Calculated properties

[PBE] HfNbMoS6, sheet: density of states N(E) averaged over approximately EF ± 0.2 eV = 0.607 states/eV per atom
[PBE] ZrNiSn [P-62m], on the lattice of ZrNiAl: density of states N(E) averaged over approximately EF ± 0.2 eV = 0.852 states/eV per atom